Task: estimate the r2SCAN-D4//ωB97X-D3(BJ) result for the gas-phase abstraction Ru(CH3)Cp(CO)2 + NH2 → Ru(CH2)Cp(CO)2 + NH3 (remark: the same calculation in ωB97M-V missed its lab check on activation energies).
Answer: activation enthalpy at 298 K relative to the separated reactants on the doublet surface -4.3 kJ/mol

Q: What does r2SCAN+rVV10 + harmonic transition-state theory on rescaled rev-vdW-DF2 geometries and vibrations give for outward diffusion of N at the Mo(100) surface (the most weakly bound atom of an adsorbed layer of 5.0 N atoms/nm² (4 per cell), with the others left on the surface, from its most stable site 2.15 to 4.3 Å deep to that up to 2.15 Å deep) (remark: not checked against measurements)?
A: The rate constant at 200 °C expressed as log₁₀(k/s⁻¹) is -11.4, the rate constant at 300 °C expressed as log₁₀(k/s⁻¹) is -7.1 and the rate constant at 400 °C expressed as log₁₀(k/s⁻¹) is -4.1.

Q: What does RPBE give for Mn segregated to the coincidence interface between Ru(0001) and N-terminated TaN(0001) in the WC structure (one solute atom per 1.01 nm², with TaN strained 2.2% and 2.2% to fit a 16:13 surface-cell match at 13.9° rotation) (remark: the same calculation in r2SCAN missed its lab check; an idealized interface, with no sites tried inside the TaN; the fracture surfaces are metastable)?
A: The Rice-Wang change in work of separation per solute atom, solute on the TaN fracture surface (negative if embrittling) is -0.11 eV.

Task: estimate the harmonic transition-state theory on optB88-vdW//rev-vdW-DF2 result for the reaction Sc(MeCp)3* → Sc(MeCp)2* + (MeCp)* on Al/Sc-terminated Al3Sc(111) precovered with 6.9 CH3 per nm² (2.03 nm² surface supercell) (remark: the same calculation in rev-vdW-DF2 missed its lab check on clean surfaces' barriers; only an estimate, as no saddle converged; may be too fast, as any rise to the separated fragments isn't counted).
Answer: log10 of the rate constant of the forward reaction in s⁻¹ at 200 °C -7.7, log10 of the rate constant of the forward reaction in s⁻¹ at 300 °C -4.1, log10 of the rate constant of the forward reaction in s⁻¹ at 400 °C -1.6 and log10 of the reactive sticking probability at 300 °C, assuming no blocking by the layer -16.3

Q: What does hybrid DFT (HSE06) give for Os on Ge's site in rutile GeO2 in P42/mnm (in its lowest form at each charge) (remark: the spin is unsure; not checked against measurements)?
A: The (+2/+1) level relative to the valence band maximum is 0.80 eV, the pressure coefficient of the energy separation from the VBM up to the (+2/+1) level is 2 meV/GPa and the d[E$_C$ − ε(+2/+1)]/dP is 50 meV/GPa.

Task: estimate the r2SCAN-D4//ωB97X-D3(BJ) result for gaseous MgCp(tBu) (name: (tert-butyl)(cyclopentadienyl)magnesium) (remark: not checked against measurements; the ion is at best metastable).
Answer: EA (adiabatic) 0.17 eV and VDE of the anion 0.63 eV

Q: What does HSE06 on r2SCAN+rVV10 geometries give for rutile TiO2 with 2 In for Ti and 2 interstitial H in 8 formula units (lowest arrangement found, stress-free, space group Pm) (remark: not checked against measurements)?
A: The calculated band gap E$_g$ is 4.0 eV.

Q: What does hybrid DFT (HSE06) give for Hf on Ga's site in zinc-blende GaP in F-43m (charge -1, spin 1, about C3v symmetry, nucleus: P with 3 Ga at 2.34 Å and 1 Hf at 2.48 Å, 2.48 Å from the atom with the most spin, mean of 3 alike)?
A: The site spin magnetisation (Voronoi-cell integration) is 0.077 electrons, the site-projected net spin of s character (PAW sphere) is -0.005 electrons, the p-orbital spin population in the atom's PAW sphere is -0.022 electrons and the atomic d spin population ρ$_d$ (PAW sphere) is 0.020 electrons.

Q: What does LAK on r2SCAN geometries give for a Ga atom (bonded to 5 O; 3.38 Å from the defect) at interstitial H (charge -1; as a hydroxyl; nearest metals Ga at 2.3 Å, Ga at 2.7 Å, Ga at 2.7 Å, Ga at 2.7 Å and In at 2.8 Å) in non-crystalline In-Ga oxide of metal composition In:Ga = 1:5 (remark: such values missed their lab check; a learned potential made the glass; metals trap two of the electrons, and in HSE06 such forms are almost never as stable as charge +1; includes a lasting rearrangement of the glass)?
A: The gallium-71 quadrupolar coupling C_Q is 13.0 MHz.

Q: What does rev-vdW-DF2 give for the band of the Zr-O stretch of OH bonded to Hf and Zr (mixed with the Hf-O stretch of O bonded to Hf and Zr; one mode per cell) at the reacting site after the step Zr-O-H* + Hf(NMe2)4 → Zr-O-Hf(NMe2)3* + HNMe2 (earlier: ZrCl4 binds at O-H and loses Cl as HCl, then H2O replaces the grafted group's Cl with OH, releasing HCl (three times)) on α-cristobalite SiO$_2$(101) with a single-silanol density of 4.9 nm⁻² (1.6 nm² supercell) (remark: the product may have lower forms)?
A: The average length of the bonds undergoing the stretching vibration is 2.066 Å.

Task: estimate the r2SCAN+rVV10 result for the ligand transfer Cl* + HBr → Br* + HCl, which hands Br to a top Cu atom (originally bonded to 3 Cl) on (110) facet of CuCl (surface unit cell of 1.60 nm²) (remark: the whole slab distorted, so it may not be the real surface).
Answer: zero-point correction to the activation barrier from the adsorbed state -0.04 eV, difference in zero-point vibrational energy between the transition state and the separated reactants 0.00 eV, zero-point correction to the adsorption energy before reaction 0.04 eV and zero-point contribution to the reaction energy with reactants and products both at infinite separation 0.01 eV

Task: estimate the ωB97X-D3(BJ) result for the gas-phase ligand exchange Hf(N(CH$_3$)$_2$)4 + SiH$_2$I$_2$ → Hf(N(CH$_3$)$_2$)3I + SiH$_2$IN(CH$_3$)$_2$.
Answer: S(TS) − S(separated reactants) at 298 K and 1 bar on the singlet spin surface -223.5 J/(mol K) and zero-point energy correction to the activation enthalpy from separated reactants (singlet pathway) 16.0 kJ/mol

Task: estimate the binary-encounter-Bethe (BEB) theory on G0W0 levels//ωB97X-D3(BJ) result for gaseous HONO (name: nitrous acid) (remark: not checked against measurements).
Answer: total electron impact ionisation cross-section at 100 eV 4.91 Å², total electron impact ionisation cross-section at 200 eV 4.32 Å², total electron impact ionisation cross-section at 500 eV 2.75 Å² and total electron impact ionisation cross-section at 1000 eV 1.73 Å²

Task: estimate the HSE06 on r2SCAN geometries result for an O atom (bonded to 3 Ga; 3.06 Å from the defect) at an O vacancy (charge 0; the missing O was bonded to 1 In and 3 Ga; nearest metals Ga at 1.5 Å, Ga at 2.0 Å, Ga at 2.4 Å, In at 2.5 Å and Ga at 3.2 Å) in amorphous In-Ga-Zn-O (In:Ga:Zn = 1:4:1) (remark: such values missed their lab check; a learned potential made the glass).
Answer: oxygen-17 quadrupolar coupling C_Q 6.29 MHz

Task: estimate the G0W0@ωB97X-D3(BJ)//ωB97X-D3(BJ) result for gaseous CH2CHO (name: vinoxy radical) (remark: not checked against measurements).
Answer: E$_B$ of occupied level 1 (numbered from the HOMO, degenerate levels grouped) 10.4 eV, E$_B$ of occupied level 2 (numbered from the HOMO, degenerate levels grouped) 10.5 eV, E$_B$ of occupied level 3 (numbered from the HOMO, degenerate levels grouped) 10.8 eV, E$_B$ of occupied level 4 (numbered from the HOMO, degenerate levels grouped) 13.5 eV, E$_B$ of occupied level 5 (numbered from the HOMO, degenerate levels grouped) 14.7 eV and E$_B$ of occupied level 6 (numbered from the HOMO, degenerate levels grouped) 14.9 eV

Task: estimate the DFT (r2SCAN) result for an O atom (of a hydroxyl; neighbours In at 2.13 Å (which has 6 O), Ga at 2.20 Å (5 O), In at 2.25 Å (6 O); H at 0.974 Å; 0.97 Å from the defect) at interstitial H (charge +1; as a hydroxyl; nearest metals Ga at 2.2 Å, In at 2.6 Å, In at 2.6 Å, In at 2.7 Å and In at 2.7 Å) in non-crystalline In-Ga oxide of metal composition In:Ga = 3:1 (remark: such values missed their lab check; a learned potential made the glass).
Answer: oxygen-17 quadrupolar coupling C_Q -5.93 MHz and EFG asymmetry parameter η 0.45